Calculated properties

Ti4C in No. 166, (10-11) face, 7.7 Å film | DFT (r2SCAN) | surface formation energy 2.26 J m-2
Y3AuZn2 in P-3m1, (10-10) surface, 13.0 Å film | vdW-DF3-opt2 (remark: doubtful: it includes the strain energy of another functional's geometry) | surface formation energy 1.31 J m-2
BaCuO2 (barium cuprate) in No. 152, (10-10) face, 11.4 Å film | r2SCAN+rVV10 | work function Φ 3.88 eV
Mo2Br7Cl in No. 8 | rVV10 | net spin moment 0.20 μB per atom
La2Zn5Sn in No. 11, Ba incorporated on the La sublattice (BaLa) (15-fold site), 1 in 8 | PET-OMat-S (machine-learned potential) | energy of substitution 1.30 eV
BaMnPF in No. 129, (100) face, 5.9 Å film | hybrid DFT (HSE06) (remark: doubtful) | work function Φ 2.46 eV
Mg3Bi2 (trimagnesium dibismuthide) in No. 167, (0001) face, 11.5 Å film | PET-MAD-S 1.6 (machine-learned potential) | surface formation energy 0.37 J m-2
Hf2IrAl3 in No. 166, neutral Hf-on-Al antisite (HfAl), 24-atom cell | OFR2 | DOS near E_F (about ±0.4 eV) 0.693 states/eV per atom